InGaZnO$_{4}$ in the amorphous phase, O atom (bonded to 2 Ga and 2 Zn; 2.86 Å from the defect) at interstitial H (charge -1; as H on metal; nearest metals Ga at 1.6 Å, Ga at 2.6 Å, In at 2.7 Å, Zn at 2.9 Å and Ga at 3.0 Å) by DFT (r2SCAN) (remark: such values missed their lab check; a learned potential made the glass; usually not the lowest form at this charge) → quadrupole coupling C_Q of ¹⁷O -3.91 MHz, field-gradient asymmetry η 0.59